ωB97X-D3(BJ) run on the reactant complex of the gas-phase ligand exchange Ir(Me-amd)(CO)2 + Zn(C2H5)2 → Ir(C2H5)(CO)2 + Zn(Me-amd)(C2H5), singlet; Me-amd: N,N'-dimethylacetamidinate finished: scissile Ir–N bond distance = 2.08 angstrom, Mayer bond order (MBO) of the Ir–N bond cleaved during the reaction = 0.95, scissile Zn–C bond distance = 1.98 angstrom, Mayer bond order (MBO) of the Zn–C bond cleaved during the reaction = 0.98, r_Ir–C (bond formed during the reaction) = 3.72 angstrom, Ir-C Mayer bond order (bond formed by the reaction) = 0.00
ωB97X-D3(BJ) run on transition state of the gas-phase silylation Ir(Me-amd)(CO)2 + Si2H6 → Ir(SiH3)(CO)2 + SiH3N(C(CH3)(NCH3))(CH3), singlet path, step 1 of 2; Me-amd: N,N'-dimethylacetamidinate finished: scissile Ir–N bond distance = 2.09 angstrom, Mayer bond order (MBO) of the Ir–N bond cleaved during the reaction = 0.96, Si···Si separation for the bond broken by the reaction = 2.41 angstrom, MBO(Si–Si), bond broken by the reaction = 0.90, r_Ir–Si (bond formed during the reaction) = 2.62 angstrom, Ir-Si Mayer bond order (bond formed by the reaction) = 0.30